a-Si₃N₄ with 4.3 NH₂/nm² and 4.3 NH/nm², etch step (*N)3Si(NH2) + HF(g) + NH3(g) → (*N)2SiF(NH2) + *NH + NH3(g) (HF breaking the Si-N back bond, with NH3 as the proton's relay), at the silicon atom originally bound to nitrogen at 1.73, 1.73, 1.79 and 1.79 Å, with the 1.79 Å bond being cleaved, 1.16 nm² slab model
functional: HSE06-D3(BJ)//r2SCAN+rVV10
remark: not checked against measurements; one patch of a glass that a learned potential made; one site of one small amorphous model; the surface is metastable, as it has a lower form
total adsorption energy of the two co-adsorbed reactants (negative for exothermic adsorption): -1.44 eV